| Compound | Space group | System | Theory | Result |
|---|---|---|---|---|
| orthorhombic BaAlO(BO₃) | Pccn | - | r²SCAN | total magnetic moment per atom 0.00 μ_B/atom |
| cubic La-Pt compound LaPt₃(221) surface | Pm3̄m | - | GGA-PBE | work function φ 3.95 eV |
| monoclinic Ca₅S₃Cl₄ | C2/m | - | r²SCAN | formation energy per atom -2.56 eV atom⁻¹ |
| Nb2Se | I4/mmm | - | optB86b-vdW | ρ_calc 7.21 g/cc; DOS at EF 0.841 per eV per atom |
| Ti5N6 | C2/m | - | r²SCAN | ρ_calc 4.86 g/cc; cohesive energy 6.53 eV atom⁻¹; DOS at EF 0.29 per eV per atom |
| tetragonal magnesium iridium platinum silicide MgIrPtSi₂ | P4/nmm | hydrogen at an interstitial site (Hᵢ) | GGA-PBEsol | binding energy (BE) of one additional H atom -0.56 eV; ΔV_rel(H_i) 2.5 Å³; M_tot(host cell + one H atom) − M_tot(host cell) 0.00 μB |
| hexagonal barium rhodium boride BaRh₃B₂(101̄0) surface | P6/mmm | - | GGA-PBE | work function φ 2.40 eV |
| La2Be3Si | P6/mmm | - | r²SCAN | ρ_calc 4.53 g/cc; energy above the convex hull of competing phases 195 meV per atom; cohesive energy 4.17 eV atom⁻¹; DOS at EF 0.64 per eV per atom |
| YAuTe2 | P-421m | - | r2SCAN+rVV10 | formation energy per atom -1.01 eV atom⁻¹ |
| trigonal osmium platinum boride OsPt₃B(0001) surface | P3̄m1 | - | r²SCAN | surface energy σ 1.72 J/m² |
| tetragonal strontium calcium oxide SrCa₄O₅ | I4/m | - | r2SCAN+rVV10 | average volume per atom 14.3 Å^3/atom |
| trigonal strontium aluminum silicide SrAl₂Si₂ | P3̄m1 | - | r²SCAN | total magnetic moment per atom 0.00 μ_B/atom |